[rev-vdW-DF2] the reaction Ru(chd)* + O* → Ru(cyclo[CH2CHCHCHCHCH])* + OH* on Ru(10-11), chd: 1,3-cyclohexadiene (remark: this method puts whole depositions too far uphill): reaction energy (each species adsorbed separately) = -0.07 eV
[r²SCAN+rVV10] Si(100)-(2×1):F with one F on each dimer atom, etch step (*Ge)SiF3 + F2(g) → *GeF + SiF4(g) (F2 breaking the last Si-Ge back bond; once the site has reacted with 2 F2; Ge in place of two of the site's Si neighbours), 1.18 nm² surface cell (remark: not checked against measurements): reaction energy (from the separated reactants to the separated products) = -6.81 eV
[RPBE//rev-vdW-DF2] the reaction CCHCHCCCO* → CCHCHCC* + CO* on Mo(111) (remark: not checked against measurements): reaction energy (each species adsorbed separately) = -0.24 eV
[optB88-vdW//rev-vdW-DF2] F atom transfer from adsorbed SiHF₂ to the Si-terminated Mo₃Si(110) surface, leaving SiHF* (remark: not checked against measurements): reaction energy (each species adsorbed separately) = 0.28 eV
[optB88-vdW//rev-vdW-DF2] step Rh(CH₂CHCHCH₂)* + O* ⟶ CH₂CHCHCH₂O* + Rh* on the Rh(111) slab (remark: this method puts whole depositions too far uphill): reaction energy (each species adsorbed separately) = 0.73 eV
[r²SCAN+rVV10//rev-vdW-DF2] splitting of CH₂C* into CH₂* and C* on Al-terminated θ-CuAl₂(001) (remark: not checked against measurements): reaction energy (each species adsorbed separately) = -0.14 eV
[HSE06-D3(BJ)//r²SCAN+rVV10] amorphous SiO2 with 4.1 OH per nm², reaction [CHO2]* + MoCl5 → Cl* + [CHO2]MoCl4 at a full inhibitor layer of HCOOH (bound by HCOOH + OH* → CHO2* + H2O; 4.1 per nm²), 1.45 nm² cell (remark: not checked against measurements; one patch of a glass that a learned potential made; the slab has a lower form): reaction energy (from the separated reactants to the adsorbed products) = -0.48 eV, reaction energy (from the separated reactants to the separated products) = 0.18 eV
[r²SCAN+rVV10//rev-vdW-DF2] H-transfer step from adsorbed AlHBr₂ to the W(110) surface, AlHBr₂* → AlBr₂* + H* (remark: this method puts whole depositions too far uphill; a bond is so stretched that an adsorbate may be little more than its pieces): reaction energy (each species adsorbed separately) = -0.53 eV
[rev-vdW-DF2//r²SCAN+rVV10] TiN(100) (clean surface), reaction Mo(PhEt)2 → C16H19Mo* + H* (by C-H scission, on the surface's metal atoms; Mo(PhEt)2 = bis(ethylbenzene)molybdenum) at a full inhibitor layer of pyridine (bound by pyridine → C5H4N* + ½ H2; 4.5 per nm²), 1.78 nm² supercell (remark: not checked against measurements; a structure isn't fully relaxed; other bonds change too; the inhibitors move aside, over an unknown barrier): reaction energy (from the separated reactants to the adsorbed products) = 0.46 eV
[r²SCAN+rVV10] amorphous Ta₂O₅ with 4.7×10¹⁴ OH/cm², reaction Ru(chd)(CO)3 → Ru(chd)(CO)2* + CO (Ru(chd)(CO)3 = tricarbonyl(1,3-cyclohexadiene)ruthenium), 1.27 nm² supercell (remark: not checked against measurements; one patch of a glass that a learned potential made; the slab has a lower form): reaction energy (from the separated reactants to the adsorbed products) = 0.19 eV, reaction energy (from the separated reactants to the separated products) = 0.41 eV, desorption energy of the gaseous product = 0.22 eV
[RPBE//rev-vdW-DF2] decomposition of surface-bound Ir(cyclo-CCH₂CH₂CHCHCH₂CH₂CH) to adsorbed Ir and adsorbed cyclo-CCH₂CH₂CHCHCH₂CH₂CH on iridium (211) (remark: this method puts whole depositions too far uphill): reaction energy (each species adsorbed separately) = 0.52 eV
[optB88-vdW//r²SCAN+rVV10] amorphous Al₂O₃ with 7.2×10¹⁴ OH/cm², reaction OH* + AcOH → OAc* + H2O (AcOH = acetic acid), 1.11 nm² supercell (remark: not checked against measurements; one patch of a glass that a learned potential made; the slab has a lower form): reaction energy (from the separated reactants to the adsorbed products) = -0.97 eV
[RPBE//rev-vdW-DF2] I atom transfer from adsorbed AlCl₃I to the Al-terminated Al₃Ta(110) surface, leaving AlCl₃* (remark: this method puts whole depositions too far uphill): reaction energy (each species adsorbed separately) = -0.82 eV
[RPBE//rev-vdW-DF2] reaction Al(iPr-amd)(CH3)* → Al(iPr-amd)* + CH3* on Al/Ni-terminated NiAl(110), iPr-amd: N,N'-diisopropylacetamidinate (remark: this method puts whole depositions too far uphill): reaction energy (each species adsorbed separately) = 0.05 eV
[RPBE//rev-vdW-DF2] SiH₂I_ad → SiH₂_ad + I_ad on TiSi₂(021) (C49 phase, Si termination, axes b > c > a) (remark: not checked against measurements): reaction energy (each species adsorbed separately) = -0.27 eV
[rev-vdW-DF2//r²SCAN+rVV10] Cu(100) bearing 1.0 terrace F per nm², etch step *CuF + *F → CuF2(g) (the Cu is an adatom, and takes F from the terrace), 1.01 nm² surface cell (remark: not checked against measurements): reaction energy (to the adsorbed products, before desorption) = -0.18 eV
[r²SCAN+rVV10//rev-vdW-DF2] H atom transfer from adsorbed H₂O to the Si-terminated Mo₅Si₃(110) surface, leaving OH* (remark: not checked against measurements): reaction energy (each species adsorbed separately) = -1.14 eV